Hf2GeSiTe2 in P-4m2 by r2SCAN → ρ(300 K) 16.5 micro-ohm cm
Ni3CdInS2 in R-3m, No. 166 by r2SCAN → ρ(300 K) 15.0 micro-ohm cm
PtSc2N2 in I4/mmm by r2SCAN → ρ(300 K) 9.9 micro-ohm cm
BaZn2Sn2 in P4/nmm, No. 129 by r2SCAN → ρ(300 K) 21.8 micro-ohm cm
Li3IrPd2 in P-6m2, No. 187 by PBEsol → ρ(300 K) 5.4 micro-ohm cm
Cu5Al in P-62m, No. 189 by r2SCAN → ρ(300 K) 3.6 micro-ohm cm
δ-AuSn in P63/mmc, No. 194 by r2SCAN → ρ(300 K) 11.9 micro-ohm cm [observed: resistivity = 8 μΩ cm (298 K)]
ordered Zr0.5Ti1.5As in I4/mmm, No. 139 by r2SCAN → ρ(300 K) 28.6 micro-ohm cm
PdPtCd2 in P4/mmm, No. 123 by PBEsol → ρ(300 K) 3.4 micro-ohm cm
RhCuGaAl in Cmme, No. 67 by PBEsol → ρ(300 K) 16.9 micro-ohm cm
CaHg2 in P6/mmm by PBEsol → ρ(300 K) 26.5 micro-ohm cm
Pd2Si in P-62m by PBEsol → ρ(300 K) 20.4 micro-ohm cm [observed: resistivity = 30 μΩ cm]
Li2MgIrSi in R3m, No. 160 by PBEsol → ρ(300 K) 10.9 micro-ohm cm
HfSb in P63/mmc, No. 194 by r2SCAN → ρ(300 K) 33.5 micro-ohm cm
Ni2InSb in P-6m2 by PBEsol → ρ(300 K) 7.3 micro-ohm cm
Sc2TlN in P63/mmc, No. 194 by PBEsol → ρ(300 K) 17.8 micro-ohm cm
HfCu2P2 in P-3m1, No. 164 by r2SCAN → ρ(300 K) 25.1 micro-ohm cm
Ti2NH2 in P-3m1, No. 164 by r2SCAN → ρ(300 K) 13.5 micro-ohm cm
WGeSi in P4/nmm by r2SCAN → ρ(300 K) 11.7 micro-ohm cm
Y3ZnCl3 in Pm-3m, No. 221 by PBEsol → ρ(300 K) 34.0 micro-ohm cm
NiPdSi in P-62m by PBEsol → ρ(300 K) 18.8 micro-ohm cm
CaYPo2 in R-3m, No. 166 by PBEsol → ρ(300 K) 57.4 micro-ohm cm
ThRhPd2 in P4/mmm, No. 123 by r2SCAN → ρ(300 K) 11.5 micro-ohm cm
LiSn in I213 by PBEsol → ρ(300 K) 20.3 micro-ohm cm [observed: LiSn (P2/m): resistivity = 30.1 μΩ cm (323 K, electrical conductivity)]